Computed values

| Formula | Theory | Result |
|---|---|---|
| NV⁻ center in 3C-SiC with C at a back site under (−1, −1, +0.5)% strain | Our DFT code (PBE) | zero-phonon energy E$_{ZPL}$ 1.126 eV; total HR factor (S) 1.39 |
| OV⁰ in 3C-SiC at (−1, −1, −1)% strain | VASP (PBE, k-mesh) | zero-phonon energy E$_{ZPL}$ 1.154 eV; total HR factor (S) 1.46; radiative decay time 56.2 ns; Stark dipole Δμ$_{z}$ -1.06 D |
| hBN co-doped with C (B sites (0,0), (1,2) and N sites (1,1), (1,2)), O (N site (-1,1)) and Be (B site (-1,1)) at (+1, +1)% applied strain | ΔSCF with r²SCAN (spin-purified singlet) | zero-phonon energy E$_{ZPL}$ 1.970 eV |